Q: What does DFT-LDA give for As substituting for Se (site 2 of 6) in Ta2Se3Te in P3m1 (1 in 18) (remark: doubtful: it includes the strain energy of another functional's geometry)?
A: The energy of substitution is 0.94 eV.

Task: estimate the WC result for LuSc2TaO7 in C2221 (remark: doubtful).
Answer: hole effective mass (harmonic mean over directions) 1.681 m₀

Q: What does WC give for Zn substituting for Li in LiBiCl6 in R-3 (1 in 4) (remark: doubtful: the moment doesn't fit the electron count, so bands are partly filled on this k-mesh)?
A: The calculated widest band gap in the vicinity of the Fermi level is 2.684 eV and the calculated energy gap between occupied and unoccupied states is 0.000 eV.

Task: estimate the PET-MAD-S 1.6 (machine-learned potential) result for Ba$_2$YScSe$_5$ in Cmc2$_1$.
Answer: bulk elastic modulus 41 GPa

Q: What does PBE+D3(BJ) give for InGaSe$_2$ in Cm?
A: The hole effective mass (harmonic mean over directions) is 0.130 m₀.

Task: estimate the SevenNet-0 (machine-learned potential) result for a neutral vacancy on the S sublattice (V$_\text{S}$) (site 5 of 5) in HgZn$_5$S$_5$Te in P3m1 (36 atoms per supercell, pure elements as reference) (remark: doubtful).
Answer: ΔE$_f$ 1.32 eV

Q: What does PET-OMAD-S (machine-learned potential) give for a neutral vacancy on the Te sublattice (V$_\text{Te}$) (site 1 of 2) in mitrofanovite Pt$_3$Te$_4$ (28-atom simulation cell, Te-rich chemical potentials)?
A: The ΔE$_f$ is 2.60 eV.

Q: What does r²SCAN give for Cd$_2$TiSnO$_6$ in R3?
A: The hole effective mass (harmonic mean over directions) is 1.346 m₀.

Task: estimate the GGA-PBEsol result for the (010) surface of WMoSi$_4$ in Cmmm (7.8 Å slab).
Answer: mean nearest-neighbour distance 2.525 Å, film thickness measured between the outermost atomic centers 6.309 Å and smallest interatomic separation 2.508 Å

Task: estimate the PBE+D3(BJ) result for BaSrPb$_6$ in Fm$\bar{3}$m.
Answer: density of electronic states g(E) within roughly 0.4 eV on either side of the Fermi level 0.423 states/eV per atom, G$_H$ 22.63 GPa, isotropic Young's modulus in the Voigt–Reuss–Hill (VRH) scheme 56.49 GPa, largest normal-mode wavenumber at the simulation cell's Brillouin-zone center 125.0 cm^-1, ν (Hill average) 0.248 and polycrystalline longitudinal sound velocity 2.684 km s⁻¹

Task: estimate the GGA-PBEsol result for the (10$\bar{1}$0) surface of NiAs-type BiNi in P6$_3$/mmc (14.2 Å slab).
Answer: mean nearest-neighbour distance 2.607 Å, film thickness measured between the outermost atomic centers 12.78 Å and smallest interatomic separation 2.537 Å

Q: What does GGA-PBEsol give for a neutral vacancy on the Hf sublattice (V$_\text{Hf}$) (site 2 of 2) in Hf$_3$ZrO$_8$ in I$\bar{4}$2m (24-atom simulation cell)?
A: The mean outward NN displacement Δr around the defect is 0.280 Å and the largest atomic shift in the host crystal is 0.376 Å.

Q: What does PW91 give for Ge replacing Al (Ge$_\text{Al}$) (next to 8 Al, 1 Nb and 3 Ti) in TiNbAl$_6$ in C2/m (1/18 substitution) (remark: doubtful: it includes the strain energy of another functional's geometry)?
A: The energy of substitution is 0.16 eV.

Q: What does GGA-PBEsol give for Sn$_2$Si$_2$CGe$_3$ in R3m?
A: The length of lattice vector a is 3.917 Å and the length of lattice vector c is 38.88 Å.

Q: What does r²SCAN give for Cd$_2$In$_3$GaS$_8$ in C2?
A: The ΔH$_f$ is -0.76 eV/atom.

Task: estimate the GGA-PBE result for the (10-10) surface of HfZr2N3 in P-3m1 (8.3 Å film).
Answer: density of electronic states g(E) within roughly 0.2 eV on either side of the Fermi level 0.472 states/eV per atom

Task: estimate the DFT-LDA result for Hf$_2$ZrSnO$_8$ in Pm (remark: doubtful: the cell and its end members may not have kept one structure).
Answer: mixing energy relative to HfZrO$_4$ and HfSnO$_4$ in the P21/m structure 8.625 meV atom⁻¹

Task: estimate the r²SCAN result for the (010) surface of Fe$_2$Co$_2$PtNi in Amm2 (3.6 Å slab).
Answer: density of electronic states g(E) within roughly 0.2 eV on either side of the Fermi level 0.813 states/eV per atom, spin polarization near the Fermi level -66.29 % and largest local spin magnetic moment μ$_{spin}$ 3.142 μB

Task: estimate the GGA-PBE result for NiCoPtAl$_3$ in P4mm.
Answer: volume 12.8 Å³/atom

Q: What does GGA-PBEsol give for the (100) surface of Cs$_3$BrI$_2$ in Cmmm (15.7 Å slab)?
A: The E$_{surf}$ is 0.13 J/m2.

Task: estimate the WC result for a (0001) film of Co (about 14 Å thick, with Pd for the outermost Co).
Answer: density of electronic states g(E) within roughly 0.2 eV on either side of the Fermi level 0.965 states/eV per atom, spin polarization near the Fermi level -61.46 % and largest local spin magnetic moment μ$_{spin}$ 1.763 μB

Task: estimate the r²SCAN result for the (110) surface of Cs2MoTlF6 in Fm-3m (10.1 Å film).
Answer: E$_{surf}$ 0.27 J/m2

Q: What does PBE+D3(BJ) give for In replacing Nb (In$_\text{Nb}$) in NbMoS$_2$Se$_2$ in P$\bar{6}$m2 (1/4 substitution)?
A: The energy of substitution is 4.06 eV.

Task: estimate the HSE06@PBE result for the (010) surface of Ge3Si in Imm2 (13.1 Å film, hydrogen-capped).
Answer: calculated lowest direct bandgap 1.040 eV